Simulation summary

Hf3Pt3Zn2 [P63/mcm] by r2SCAN -> plasma frequency 3.49 eV, root mean square (RMS) electron velocity on the Fermi surface 3.76 ×10⁵ m/s, ρ·λ 16.3 ×10⁻¹⁶ Ω m², ω_p,min 3.38 eV, maximum plasma frequency 3.71 eV, resistivity × MFP along the best axis 14.1 ×10⁻¹⁶ Ω m²
Ta3Ni7 [P-1] by r2SCAN -> plasma frequency 1.75 eV, root mean square (RMS) electron velocity on the Fermi surface 1.52 ×10⁵ m/s, ρ·λ 26.0 ×10⁻¹⁶ Ω m², ω_p,min 1.56 eV, maximum plasma frequency 1.96 eV, resistivity × MFP along the best axis 20.8 ×10⁻¹⁶ Ω m²
Y8Al3Ge9 [C2/m] by r2SCAN -> plasma frequency 3.36 eV, root mean square (RMS) electron velocity on the Fermi surface 4.68 ×10⁵ m/s, ρ·λ 22.0 ×10⁻¹⁶ Ω m², ω_p,min 2.32 eV, maximum plasma frequency 4.14 eV, resistivity × MFP along the best axis 16.0 ×10⁻¹⁶ Ω m²
La2Au3ZnSn4 [P-4m2] by r2SCAN -> plasma frequency 3.74 eV, root mean square (RMS) electron velocity on the Fermi surface 6.93 ×10⁵ m/s, ρ·λ 27.2 ×10⁻¹⁶ Ω m², ω_p,min 1.87 eV, maximum plasma frequency 4.39 eV, resistivity × MFP along the best axis 20.5 ×10⁻¹⁶ Ω m²